Computed values

According to DFT-r2SCAN, HfRhPdSn in F-43m, cubic has a permittivity at 633 nm (ε1) of 8.9 and a permittivity at 633 nm (ε2) of 11.